Calculated properties

Zr-substituted 2H-MoS2 (P63/mmc, 12.5% of the Mo sublattice, 2.3×10²¹ dopants/cm³), bulk layered host at its undoped r2SCAN+rVV10 lattice constants, regularly spaced neutral dopants, without spin-orbit effects / TASK on r2SCAN+rVV10 geometries (remark: not checked against measurements) / energy of the conduction valley at K relative to the valley between Γ and K (undoped host) -0.072 eV